First-principles data

| Formula | Space group | System | Method | Remark | Result | experiment |
|---|---|---|---|---|---|---|
| mercury zinc telluride (Hg2ZnTe3) | Imm2 | - | Stillinger-Weber (force field) | - | volume 31.8 Å³/atom | - |
| ordered GaP0.5Sb0.5 | - | (11-20) film, approx. thickness: 8 Å, orientation: {110} (parent cubic basis), substitution: Bi for outermost Sb | DFT (LDA) | - | mean distance to the nearest neighbour 2.405 Å; height between the outermost atoms 7.374 Å; distance from a replaced site to the nearest atom of the rest of the film 2.660 Å | - |
| ordered Ga0.5Al0.5P(1 1 0) surface | I-42d | film thickness 7.7 Å | r2SCAN+D3(BJ) | - | ionization energy 5.81 eV | - |
| Al3In2As4Sb | Cm | - | DFT-r2SCAN | - | density 4.639 g/cm³; mean distance to the nearest neighbour 2.509 Å; lattice constant a 13.89 Å; lattice constant b 4.204 Å; lattice constant c 10.29 Å; β of the conventional cell 119.3 ° | - |
| lautite (CuAsS) | Pnma | (0 1 0) surface plane, film thickness 3.8 Å | DFT (LDA) | doubtful: it includes the strain energy of another functional's geometry | surface energy 0.63 J/m2 | - |
| GeSi2C2Sn | P3m1 | - | TPSS | - | density of states within about 0.4 eV of the Fermi level 0.122 states/eV per atom | - |
| sodium iodide (NaI) | - | (110) film, approximately 11 Å thick | HSE06@PBE | - | calculated smallest direct gap 4.105 eV | - |
| Zn2Cd5SSe6 | R3m | lithium incorporated on the cadmium sublattice (site 5 of 5), 20% Li-doped | B3LYP | doubtful: the moment doesn't fit the electron count, so bands are partly filled on this k-mesh | calculated widest gap near the Fermi level 0.873 eV; calculated gap between filled and empty levels 0.000 eV; net spin moment of the cell 0.625 μB; largest spin moment on one atom 0.335 μB | - |
| rhenium tungsten molybdenum telluride (Re2WMoTe8) | Pm | - | DFT (LDA) | - | density of states within about 0.4 eV of the Fermi level 0.413 states/eV per atom | - |
| Nb2CN(1 0 0) surface | C2/m | film thickness 13.4 Å | r2SCAN+rVV10 | - | work function 3.50 eV | - |
| TiV3Mn4B4 | Amm2 | - | DFT-PBEsol | - | net moment 0.11 μB/atom | - |
| Pt-Ni-Al compound Pt3NiAl4 | R3 | zinc incorporated on the nickel sublattice, 1 of 4 replaced | revPBE | doubtful: it includes the strain energy of another functional's geometry | substitution energy 0.68 eV | - |
| β-InSe | P63/mmc | P substituting for Se, 1 in 16 | r2SCAN+D4 | doubtful: the moment doesn't fit the electron count, so bands are partly filled on this k-mesh | net spin moment of the cell 0.556 μB; largest spin moment on one atom 0.090 μB | - |
| cobalt nickel silicide (Co2NiSi6) | P-3m1 | - | RPBE | - | density of states within about 0.4 eV of the Fermi level 0.246 states/eV per atom | - |
| orthorhombic MgSiN2 | Pna2_1 | - | DFT-HSE06 | - | calculated band gap 5.53 eV | band gap = 5.6 eV (X-ray emission and absorption) |
| palladium silicide (Pd2Si) | Fm-3m | copper incorporated on the palladium sublattice, 1 of 16 replaced | DFT-r2SCAN | - | lattice constant a 5.681 Å; mean distance from the doped site to its 4 nearest neighbours 2.456 Å; change in volume per atom -0.462 % | - |